First-principles data

| Compound | Symmetry | System | Theory | Remark | Surface energy [J/m2] |
|---|---|---|---|---|---|
| tetragonal ordered CaSe₀.₈Te₀.₂ (001) | I4/m | 9.0 Å film | DFT (r2SCAN) | - | 0.4 |
| hcp Ca (0001) | - | 16.0 Å film | PET-OMAD-S (machine-learned potential) | - | 0.4 |
| rhombohedral AlPdSr₂ (11-20) | R3m | 4.4 Å film | DFT (r2SCAN) | - | 0.6 |
| hexagonal ZrYB₄ (11-20) | P6/mmm | 9.6 Å film | HSEsol | doubtful: it includes the strain energy of another functional's geometry | 3.2 |
| tetragonal Y₈Ca (110) | I4/mmm | 7.5 Å film | hybrid DFT (HSE06) | doubtful: it includes the strain energy of another functional's geometry | 1.0 |
| trigonal Ca₇Ba₂ (0001) | P-31m | 9.7 Å film | optB88-vdW | - | 0.6 |
| monoclinic BaTeO₄ (001) | P2₁/c | 20.3 Å film | DFT (PBEsol) | - | 0.5 |
| trigonal Cd₆SSe₅ (10-10) | P31m | 19.2 Å film | SevenNet-0+D3(BJ) (machine-learned potential) | - | 0.4 |
| orthorhombic ordered InP₀.₈Sb₀.₂ (010) | Imm2 | 10.6 Å film | DFT (r2SCAN) | - | 0.7 |
| Sc5Pd4Zn | P4/mmm | (110) surface, 6.9 Å film | PET-OMat-S (machine-learned potential) | - | 1.1 |
| orthorhombic Al₂Ca₃Si₂ (010) | Immm | 11.1 Å film | hybrid DFT (HSE06) | doubtful: it includes the strain energy of another functional's geometry | 1.0 |
| monoclinic NbAlO₄ (001) | P2/c | 9.7 Å film | DFT (LDA) | doubtful: it includes the strain energy of another functional's geometry | 1.7 |
| BaLa5Sb6 | C2/m | (010) surface, 6.9 Å film | MACE-MPA-0 (machine-learned potential) | - | 0.9 |
| orthorhombic Pt₅Rh₆Ta (010) | Cmmm | 5.8 Å film | DFT (PBEsol) | - | 2.4 |
| InGa4Al | C2/m | (100) surface, 10.2 Å film | PET-OMAD-S (machine-learned potential) | - | 0.6 |
| rhombohedral ZrSrPI (11-20) | R3m | 4.0 Å film | PET-MAD-S 1.6 (machine-learned potential) | - | 0.7 |
| triclinic TiZnO₃ (100) | P-1 | 9.9 Å film | SevenNet-l3i5 (machine-learned potential) | - | 0.4 |
| tetragonal PdMnP (100) | P4/nmm | 9.1 Å film | DFT (LDA) | doubtful: it includes the strain energy of another functional's geometry | 2.2 |
| Ti3GaN | P4/mbm | (100) surface, 11.3 Å film | r2SCAN+SOC | doubtful: it includes the strain energy of another functional's geometry | 2.2 |
| rhombohedral Al₄Cu₂Ti (11-20) | R3m | 7.0 Å film | r2SCAN+rVV10 | - | 1.5 |
| tetragonal PdCoLaSb₂ (110) | P4/nmm | 9.0 Å film | hybrid DFT (HSE06) | doubtful: it includes the strain energy of another functional's geometry | 1.1 |
| orthorhombic TiPSe (100) | Immm | 10.0 Å film | r2SCAN+SOC | doubtful: it includes the strain energy of another functional's geometry | 1.1 |
| tetragonal PtFeTi₂Sb₂ (110) | I-42d | 4.3 Å film | vdW-DF3-opt2 | doubtful: it includes the strain energy of another functional's geometry | 1.6 |
| tetragonal GaNi₂V (110) | P4/mmm | 7.4 Å film | PET-OMat-S (machine-learned potential) | - | 1.9 |
| tetragonal CuNi₂Zr (100) | I4/mmm | 3.8 Å film | DFT (r2SCAN) | - | 2.1 |
| W2Mo2Co | Cm | (010) surface, 7.8 Å film | DFT (PBEsol) | - | 3.4 |
| orthorhombic NiRu₄ (010) | Immm | 7.4 Å film | HISS | doubtful: it includes the strain energy of another functional's geometry | 3.3 |
| Ni2AuSn2 | P3m1 | (11-20) surface, 6.4 Å film | SevenNet-0 (machine-learned potential) | - | 0.8 |
| CrGeO4 | I41md | (110) surface, 8.8 Å film | BEEF-vdW | doubtful: it includes the strain energy of another functional's geometry | 1.0 |
| rhombohedral ZrKTe₂ (11-20) | R3m | 4.1 Å film | MACE-MPA-0 (machine-learned potential) | doubtful: the cell's symmetry or starting geometry may have kept it from a lower structure | 0.3 |
| trigonal SnTe₂ (10-10) | P-3m1 | 11.1 Å film | hybrid DFT (HSE06) | doubtful: it includes the strain energy of another functional's geometry | 0.3 |
| monoclinic Mo₄W₂Ta (010) | Cm | 6.3 Å film | hybrid DFT (HSE06) | doubtful: it includes the strain energy of another functional's geometry | 3.9 |